Computed values

## MnSi2O6 (P42/mnm), (110) surface
r²SCAN+U results
E_surf: 1.18 J/m2

## BaCd (Pm3̄m, #221), (221) face
DFT (r2SCAN) results
remark: perhaps lowered by a distortion
E_surf: 0.51 J/m2